| Compound | Case | Functional | Remark | Result |
|---|---|---|---|---|
| gas-phase reaction Y(OiPr)3 → Y(OH)(OiPr)2 + propene | - | ωB97M-V//PBE0-D3(BJ) | not checked against measurements | ΔH‡ (298 K), one step 276.6 kJ mol⁻¹; one-step free-energy barrier, ΔG‡, at T = 298 K and p = 1 bar 278 kJ mol⁻¹; one-step free-energy barrier, ΔG‡, at T = 500 K and p = 1 bar 279 kJ mol⁻¹; one-step free-energy barrier, ΔG‡, at T = 700 K and p = 1 bar 280 kJ mol⁻¹ |
| gas-phase reaction WCl5 + SiH(NH2)3 → WHCl4 + SiCl(NH2)3 | second reactant: a molecular model of a hydride on nitride; surface modeled: silicon nitride | r²SCAN-D4//ωB97X-D3(BJ) | not checked against measurements; another of the model's groups binds in the highest saddle, which may lie too low; strong spin-orbit coupling is left out | activation enthalpy at 298 K relative to the separated reactants on the doublet surface 14.3 kJ mol⁻¹ |
| gas-phase reaction Sc(Me-amd)3 → Sc(CH3NC(CH3)NCH2)(Me-amd) + HMe-amd | HMe-amd: N,N'-dimethylacetamidine, Me-amd: N,N'-dimethylacetamidinate | optB88-vdW//PBE0-D3(BJ) | the same calculation in ωB97M-V missed its lab check on main-group barriers; the saddle lies below the separated products; a bond opens before this saddle, over an unknown barrier | enthalpy of activation at 298 K for a single step 173.4 kJ mol⁻¹ |
| formation of RuCl(CO)₃ and HCl from RuCl₂(CO)₃ and a free H atom via gas-phase abstraction | - | CCSD(T)//ωB97X-D3(BJ) | the same calculation in ωB97M-V missed its lab check on activation energies; its basis overbinds saddles with such heavy atoms, so the barrier is probably too low | activation enthalpy at 298 K relative to the separated reactants on the doublet surface -104.6 kJ mol⁻¹ |
| gas-phase reaction SiI3OCH(CH2N(CH3)2)(CH3) → CH3N(CH3)CH2CHCH2 + SiI3OH | - | ωB97M-V//PBE0-D3(BJ) | this method missed its lab check on main-group barriers | enthalpy of activation at 298 K for a single step 217.7 kJ mol⁻¹ |
| gas-phase reaction MoOCl$_{4}$ + HCOOH → MoO(HCOO)Cl$_{3}$ + HCl | - | r²SCAN-D4//ωB97X-D3(BJ) | the same calculation in ωB97M-V missed its lab check on activation energies; the saddle lies below the separated products | ΔH‡(298 K) relative to separated reactants on the singlet surface -8.6 kJ mol⁻¹ |
| gas-phase reaction Ge(NHMe)4 → GeH(NHMe)3 + HN=CH2 | - | CCSD(T)//PBE0-D3(BJ) | not checked against measurements | ΔH‡ (298 K), one step 311.9 kJ mol⁻¹ |
| gas-phase ligand exchange via proton transfer TaCl$_{5}$ + CH$_{3}$CH(CH$_{3}$)OH → Ta(CH$_{3}$CH(CH$_{3}$)O)Cl$_{4}$ + HCl | - | r²SCAN-D4//ωB97X-D3(BJ) | the same calculation in ωB97M-V missed its lab check on activation energies | ΔH‡(298 K) relative to separated reactants on the singlet surface -27.2 kJ mol⁻¹ |
| gas-phase abstraction Cu(iPr-amd) + OH → Cu(CH3CH(CH2)NC(CH3)NCH(CH3)CH3) + H2O | iPr-amd: N,N'-diisopropylacetamidinate | r²SCAN-D4//ωB97X-D3(BJ) | the same calculation in ωB97M-V missed its lab check on activation energies; the saddle lies below the separated products | activation enthalpy at 298 K relative to the separated reactants on the doublet surface -140.2 kJ mol⁻¹ |
| the gas-phase reaction RuO4 + Si(NH2)4 → RuO3(NHSi(NH2)3)(OH) | second reactant: a molecular model of an amino group; surface modeled: silicon nitride | PW6B95-D3(BJ)//ωB97X-D3(BJ) | not checked against measurements; spin-contaminated; part of the path wasn't followed, so the barrier may be higher | ΔH‡(298 K) relative to separated reactants on the singlet surface 123.2 kJ mol⁻¹ |
| gas-phase ligand exchange Rh(acac)(cod) + SiH2Cl2 → Rh(cod)Cl + SiH2ClOC(CH3)(CHC(CH3)(O)) | acac: acetylacetonate, cod: 1,5-cyclooctadiene | PW6B95-D3(BJ)//ωB97X-D3(BJ) | not checked against measurements; the saddle lies below the separated products | ΔH‡(298 K) relative to separated reactants on the singlet surface 48.4 kJ mol⁻¹ |
| gas-phase abstraction Rh(Me-amd)(CO)2 + OH → Rh(CH3NC(CH2)NCH3)(CO)2 + H2O | Me-amd: N,N'-dimethylacetamidinate | ωB97M-V//ωB97X-D3(BJ) | this method missed its lab check on activation energies | activation enthalpy at 298 K relative to the separated reactants on the doublet surface -34.7 kJ mol⁻¹ |